Simulation summary

a-InGaZnO4 (cooling rate 270 K/ps), Zn atom (bonded to 4 O at 1.93 to 2.04 Å), quenched, defect-free, sample ID 1 by r2SCAN (remark: such values missed their lab check; a learned potential made the glass) -> electric quadrupole interaction constant C_Q(⁶⁷Zn) -23.0 MHz, electric field gradient asymmetry parameter 0.54